| Formula | Symmetry | System | expt. | Theory | Remark | E_f [eV] |
|---|---|---|---|---|---|---|
| CaGa4O7 | C2/c | neutral O vacancy (site 1 of 4), 24-atom cell, from the pure elements | - | PBE | - | 3.82 |
| MoWC2 | Pmm2, #25 | neutral C vacancy (V(C)) (next to 4 Mo and 2 W), 32-site supercell, all Δμ = 0 relative to the elemental phases | - | r²SCAN | doubtful: it includes the strain energy of another functional's geometry | 2.48 |
| 2H-copper(I) gallium oxide | - | neutral Ga vacancy (V(Ga)), -1% biaxial (0001) strain, 32-atom supercell, elemental reference states | - | WC | - | 7.34 |
| Co2GeSi | P2_1, #4 | neutral Co vacancy (V(Co)) (next to 6 Co, 3 Ge and 4 Si), 32-site supercell, all Δμ = 0 relative to the elemental phases | - | SevenNet-l3i5 (machine-learned potential) | - | 1.03 |
| Zn2SSe | P-4m2, #115 | neutral Se vacancy (V(Se)), -1% biaxial (001) strain, 32-atom supercell, elemental reference states | - | PBE | - | 3.26 |
| Cd4Se3S | P-43m, #215 | neutral S on the Se site (S(Se)), 32-site supercell, all Δμ = 0 relative to the elemental phases | - | revTPSS | doubtful: it includes the strain energy of another functional's geometry | -0.10 |
| α-elemental gallium | - | neutral interstitial B (B(i)), 32-site supercell, all Δμ = 0 relative to the elemental phases | - | MS2 | doubtful: it includes the strain energy of another functional's geometry | 2.31 |
| elemental silicon | - | neutral Si vacancy (V(Si)), 32-site supercell, all Δμ = 0 relative to the elemental phases | Si (Fd-3m): vacancy formation energy 4 eV (high-purity bulk, annealed in hydrogen) | PET-OMat-S (machine-learned potential) | - | 3.72 |
| GaAlAs2 | Cm | neutral As vacancy (site 6 of 6), 36-atom cell, from the pure elements | - | MS2 | doubtful: it includes the strain energy of another functional's geometry | 3.68 |
| NbSeTe | P-6m2, #187 | neutral Nb vacancy (V(Nb)) (next to 6 Te), 24-site supercell, all Δμ = 0 relative to the elemental phases | - | MACE-MPA-0 (machine-learned potential) | doubtful: it includes the strain energy of another functional's geometry | 2.35 |
| HgCdS2 | R3m, #160 | neutral S vacancy (V(S)) (next to 1 Cd and 3 Hg), 28-site supercell, all Δμ = 0 relative to the elemental phases | - | r²SCAN | - | 1.81 |
| GaAl5P2Sb4 | Cm | neutral Sb vacancy (site 2 of 4), 36-atom cell, from the pure elements | - | PBE | doubtful: it includes the strain energy of another functional's geometry | 2.11 |
| InSc3N4 | Pm-3m, #221 | neutral In on the Sc site (In(Sc)), 32-site supercell, all Δμ = 0 relative to the elemental phases | - | PBE | doubtful: it includes the strain energy of another functional's geometry | 4.93 |
| Ge3Si3C2 | P3m1, #156 | neutral C vacancy (V(C)) (next to 3 Ge and 1 Si), 32-site supercell, all Δμ = 0 relative to the elemental phases | - | PBE | - | -0.31 |
| NiS | P42/mmc | neutral H interstitial, 32-atom cell, S-rich | - | RPBE | doubtful: it includes the strain energy of another functional's geometry | -0.16 |
| AgAl5S8 | F-43m | neutral S vacancy (next to 4 Al), 28-atom cell, from the pure elements | - | PBE | - | 3.43 |